Crystal & Symmetry & Case & Functional & Calculated band gap E$_g$ [eV] \\
\hline
BeAg2I4 & I-42m & - & vdW-DF3-opt2 & 2.28 \\
Sn2PtS3Se3 & Cm & - & vdW-DF2 & 0.69 \\
WTa$_3$ & Cmcm & fixed V$_3$W cell & GGA-PBEsol & 0.00 \\
HZO & Cmmm & (100) in-plane biaxial strain of +0.5% & HSE & 5.18 \\